Calculated properties

Co (Fm-3m), He(i), ferromagnetic, in equilibrium with He gas at 1 bar, no compound formed | PBEsol on rescaled RPBE geometries (remark: not checked against measurements) | log10 of the solubility in He atoms per host atom (100 °C) -67.1 | log10 of the solubility in He atoms per host atom (400 °C) -39.8 | log10 of the solubility in He atoms per host atom (800 °C) -27.1